First-principles data

Calculations on the reaction OH* + AcOH → OAc* + H2O (surface group's replacement) on SiO2(101) (α-cristobalite, 4.9 single silanols/nm²) (lateral cell size 1.63 nm²) with transition-state theory on rev-vdW-DF2//r2SCAN+rVV10 (remark: not checked against measurements) yield a lg(k/s⁻¹) for passage over the barrier from the adsorbed state at 300 °C of 1.4 and a lg(k/s⁻¹) for passage over the barrier from the adsorbed state at 400 °C of 3.0.